Calculated properties

Crystal & Space group & System & Method & Calculated band gap [eV] \\
\hline
AuNa$_{3}$Te$_{2}$ & R$\bar{3}$c & - & r2SCAN+rVV10 & 2.4 \\
RuLiP & P4/nmm & - & r²SCAN & 0.0 \\
Cu$_{3}$Si$_{5}$P$_{8}$ & Pmm2 & - & r²SCAN & 0.0 \\
SnCaS$_{2}$ & I4$_{1}$/amd & start: r²SCAN & GW (G0W0 from r2SCAN) & 1.1 \\